Calculated properties

When lithium on the gallium site (4-fold site) in Ga3AgCa2Ge4 (space group C222) (1 in every 9 substituted) is calculated with r2SCAN, the mean density of states in a window of roughly ±0.4 eV centred on E_F is 0.257 states/eV per atom. We ran r²SCAN+rVV10 on Cr substituting for Ta in 1T-TaS2 (space group P-3m1) (1 in 9) and found that its mean density of states in a window of roughly ±0.4 eV centred on E_F is 0.411 states/eV per atom, its degree of spin polarisation around E_F is -4.12 %, its total spin magnetic moment of the cell is 2.501 Bohr magnetons and its maximum site-projected spin moment is 2.624 Bohr magnetons. We ran PBEsol on Bi substituting for Sb (5-fold site) in La2ZrRh4Sb3 (space group P-4m2) (1 in 9) (remark: doubtful: it relaxed to a cell whose proportions differ from the given one's by over 8%) and found that its mean density of states in a window of roughly ±0.4 eV centred on E_F is 0.725 states/eV per atom. We ran PBEsol on aluminum on the magnesium site in Mg2BaSi2 (space group I4/mmm) (1 in every 10 substituted) and found that its mean density of states in a window of roughly ±0.4 eV centred on E_F is 0.348 states/eV per atom. When a neutral germanium antisite on the iron site in FeMn2Ge3 (space group Cmmm) (36-atom supercell) is calculated with r²SCAN+rVV10, the mean density of states in a window of roughly ±0.4 eV centred on E_F is 0.463 states/eV per atom, the degree of spin polarisation around E_F is -1.19 %, the total spin magnetic moment of the cell is 35.43 Bohr magnetons and the maximum site-projected spin moment is 2.577 Bohr magnetons. We ran r²SCAN+SOC on MgCu2-type Ni2Ce and found that its mean density of states in a window of roughly ±0.4 eV centred on E_F is 1.959 states/eV per atom. When hafnium on the scandium site in Sc2PBi (space group R-3m) (1 in every 14 substituted) is calculated with HSE06, the mean density of states in a window of roughly ±0.4 eV centred on E_F is 0.268 states/eV per atom. We ran r2SCAN on iridium on the tungsten site in W2B (space group I4/mcm) (1 in every 16 substituted) and found that its mean density of states in a window of roughly ±0.4 eV centred on E_F is 0.461 states/eV per atom. When a neutral Si vacancy in VSi2 (space group I4/mmm) (27-atom cell) is calculated with HSE06, the mean density of states in a window of roughly ±0.4 eV centred on E_F is 0.398 states/eV per atom. When a neutral missing titanium atom in MoCrTi2C4 (space group P-1) (32-atom supercell) is calculated with r2SCAN, the mean density of states in a window of roughly ±0.4 eV centred on E_F is 0.343 states/eV per atom, the degree of spin polarisation around E_F is 2.37 %, the total spin magnetic moment of the cell is 0.115 Bohr magnetons and the maximum site-projected spin moment is 1.843 Bohr magnetons. We ran HSE03 on C54 TiSi2 (space group Fddd) and found that its mean density of states in a window of roughly ±0.4 eV centred on E_F is 0.294 states/eV per atom. We ran PBEsol on Sc2Cu2Al2InSn (space group Cmmm) and found that its mean density of states in a window of roughly ±0.4 eV centred on E_F is 0.448 states/eV per atom and its E_mix (ref. ScCuAlSn and ScCuAlIn, both Pmmm) is -5.060 meV atom⁻¹. When a neutral rhodium antisite on the tantalum site in Rh2RuTa (space group P4/mmm) (32-atom supercell) is calculated with r²SCAN+SOC, the mean density of states in a window of roughly ±0.4 eV centred on E_F is 0.817 states/eV per atom. We ran HSE06 on a neutral missing selenium atom (3-fold site) in Ti2Se3 (space group P2_1/m) (30-atom supercell) (remark: doubtful: the average over energy may be far from the value at the Fermi level itself, and can even change the other way) and found that its mean density of states in a window of roughly ±0.4 eV centred on E_F is 0.376 states/eV per atom. We ran HSE06 on Pd5Sn (space group Cmmm) and found that its mean density of states in a window of roughly ±0.4 eV centred on E_F is 0.424 states/eV per atom. We ran SOGGA11 on TiRh2Ni (space group P4/mmm) and found that its mean density of states in a window of roughly ±0.4 eV centred on E_F is 0.921 states/eV per atom. When a neutral missing oxygen atom in CdCrO6I (space group P312) (27-atom supercell) is calculated with PBEsol (remark: not the ground state; doubtful: the cell isn't fully relaxed), the mean density of states in a window of roughly ±0.4 eV centred on E_F is 0.250 states/eV per atom, the degree of spin polarisation around E_F is 98.04 %, the total spin magnetic moment of the cell is 5 Bohr magnetons and the maximum site-projected spin moment is 1.917 Bohr magnetons. We ran OFR2 on Cu3Pt (space group R-3m) and found that its mean density of states in a window of roughly ±0.4 eV centred on E_F is 0.367 states/eV per atom. We ran OFR2 on indium on the palladium site in MnP-type PdSi (space group Pnma) (1 in every 16 substituted) and found that its mean density of states in a window of roughly ±0.4 eV centred on E_F is 0.323 states/eV per atom. We ran LDA on Mn2Ge (space group P6_3/mmc) and found that its mean density of states in a window of roughly ±0.4 eV centred on E_F is 1.020 states/eV per atom, its degree of spin polarisation around E_F is -20.47 % and its maximum site-projected spin moment is 2.388 Bohr magnetons. We ran PBEsol on GaAl5V4 (space group P-1) and found that its mean density of states in a window of roughly ±0.4 eV centred on E_F is 0.512 states/eV per atom and its E_mix (ref. V2Al3 and V2Ga3, both C2/m) is -0.947 meV atom⁻¹. We ran mBEEF on a neutral Ge-on-B antisite in Cr5B2Ge (space group I4/mcm) (32-atom cell) and found that its mean density of states in a window of roughly ±0.4 eV centred on E_F is 0.907 states/eV per atom. We ran vdW-DF on tin on the aluminum site (next to 10 Al and 3 Co) in Al5Co2 (space group P6_3/mmc) (1 in every 20 substituted) and found that its mean density of states in a window of roughly ±0.4 eV centred on E_F is 0.291 states/eV per atom. We ran PBEsol on lithium on the nickel site (site 3 of 5) in Ni5Pd2Co (space group R3m) (x_Li = 20%) and found that its mean density of states in a window of roughly ±0.4 eV centred on E_F is 1.322 states/eV per atom, its degree of spin polarisation around E_F is -59.67 %, its total spin magnetic moment of the cell is 4.593 Bohr magnetons and its maximum site-projected spin moment is 1.774 Bohr magnetons. When FeCr3Mo2 (space group R-3m) is calculated with WC, the mean density of states in a window of roughly ±0.4 eV centred on E_F is 1.371 states/eV per atom. We ran r2SCAN on platinum on the palladium site in Co3PdSiGe3 (space group Cm) (1 in every 4 substituted) and found that its mean density of states in a window of roughly ±0.4 eV centred on E_F is 0.517 states/eV per atom. We ran TASK on neutral interstitial oxygen in Ag2CaSi2 (space group I4/mmm) (25-atom supercell) and found that its mean density of states in a window of roughly ±0.4 eV centred on E_F is 0.264 states/eV per atom. When a neutral missing iridium atom (site 1 of 3) in ZnIr4La2Ge3 (space group P-4m2) (30-atom supercell) is calculated with r²SCAN+SOC, the mean density of states in a window of roughly ±0.4 eV centred on E_F is 0.536 states/eV per atom. When Co5Fe12Ce2 (space group R-3m) is calculated with PBEsol (remark: doubtful), the mean density of states in a window of roughly ±0.4 eV centred on E_F is 1.410 states/eV per atom, the degree of spin polarisation around E_F is -25.26 % and the maximum site-projected spin moment is 2.183 Bohr magnetons. We ran HSE06 on a neutral copper antisite on the platinum site in Cu3Au2Pt (space group C2/m) (36-atom supercell) and found that its mean density of states in a window of roughly ±0.4 eV centred on E_F is 0.204 states/eV per atom. We ran MS2 on TaCs2Cl6 (space group P-3m1) and found that its mean density of states in a window of roughly ±0.4 eV centred on E_F is 0.825 states/eV per atom. We ran PBEsol on CV2 (space group P-3m1) and found that its mean density of states in a window of roughly ±0.4 eV centred on E_F is 0.641 states/eV per atom.